DFT results

formula & space group & theory & result \\
\hline
V5O12 & P-1 & r2SCAN & calculated density 3.80 g cm⁻³; formation energy ΔE$_{cp}$ relative to the most competing phases 44 meV per atom; crystal binding energy relative to isolated atoms 5.84 eV atom⁻¹ \\
Co$_{2}$F$_{6}$·3H$_{2}$O & Cm, no. 8 & PBE0 & bandgap calculated with the PBE0 hybrid functional 4.72 eV \\
Y$_{2}$Te$_{3}$ (diyttrium tritelluride) & P2$_{1}$/m, no. 11 & PBE & calculated density 5.02 g cm⁻³; formation energy ΔE$_{cp}$ relative to the most competing phases 59 meV per atom; crystal binding energy relative to isolated atoms 4.51 eV atom⁻¹ \\
LaErSeS2 & Pnma & PBE & formation energy from the elements -2.1 eV atom⁻¹ \\